First-principles data

MgZn2Se2Te (space group Cm) by DFT (PBEsol) -> heat of formation -0.7 eV per atom
AuRh3 (space group P-6m2) by rSCAN (remark: doubtful: it includes the strain energy of another functional's geometry) -> heat of formation 0.2 eV per atom
Hg4Br3Cl3I2 (space group Fmm2) by HSE06+D3(BJ) -> heat of formation -0.7 eV per atom
chalcopyrite magnesium silicon nitride by DFT-LDA -> heat of formation -1.5 eV per atom
Ir2CuZn4 (space group Cmmm) by SevenNet-l3i5 (machine-learned potential) -> heat of formation -0.3 eV per atom
NaLaSnO4 (space group P4/nmm) by DFT (PBEsol) -> heat of formation -2.3 eV per atom
Sn3Se3S2Te (space group P1) by rev-vdW-DF2 (remark: doubtful: it includes the strain energy of another functional's geometry) -> heat of formation -0.4 eV per atom
Cu5InGe (space group P4/mmm) by DFT (r2SCAN) -> heat of formation 0.1 eV per atom
SrCaNBr (space group R-3m) by WC (remark: doubtful: it includes the strain energy of another functional's geometry) -> heat of formation -1.5 eV per atom
LiSrRhF6 (space group P312) by PET-MAD-S 1.6 (machine-learned potential) -> heat of formation -3.0 eV per atom
Ag3AlB8 (space group P6/mmm) by MACE-MPA-0 (machine-learned potential) -> heat of formation 0.3 eV per atom
PbSn3Se4 (space group Cmmm) by PBEsol+SOC (remark: doubtful: it includes the strain energy of another functional's geometry) -> heat of formation -0.5 eV per atom
CaCd2Sb2 (space group P-3m1) by PET-OMAD-S (machine-learned potential) -> heat of formation -0.5 eV per atom
HfTi2Ru3 (space group P4/mmm) by DFT (r2SCAN) -> heat of formation -0.8 eV per atom
TaRhNiMn (space group I-4m2) by optB88-vdW (remark: doubtful: it includes the strain energy of another functional's geometry) -> heat of formation -0.3 eV per atom
InGa2As2Sb (space group P3m1) by SCAN -> heat of formation -0.2 eV per atom
HfMoS4 (space group R3m) by r2SCAN+D3(BJ) -> heat of formation -1.3 eV per atom
NiPtSn2 (space group P-3m1) by r2SCAN-L -> heat of formation -0.4 eV per atom
Ga6AlAsSb6 (space group Imm2) by SG4 -> heat of formation -0.1 eV per atom
Ba3Sr3P3ICl2 (space group Cm) by SG4 -> heat of formation -1.6 eV per atom
Ba2IrO3 (space group Immm) by hybrid DFT (HSE06) -> heat of formation -1.9 eV per atom
LiBeSb (space group F-43m) by hybrid DFT (HSE06) (remark: doubtful: it includes the strain energy of another functional's geometry) -> heat of formation -0.2 eV per atom
Si5C (space group I-4m2) by SCAN (remark: doubtful: it includes the strain energy of another functional's geometry) -> heat of formation 0.2 eV per atom
germanium diselenide (GeSe2) (space group Pbcn) by DFT (r2SCAN) -> heat of formation 0.0 eV per atom [lab value: GeSe2 (phase not stated): formation enthalpy = -93.2 kJ/mol (single crystal, 298.15 K, mean of two discrepant calorimetric methods, uncertainty 12 kJ/mol, fluorine combustion)]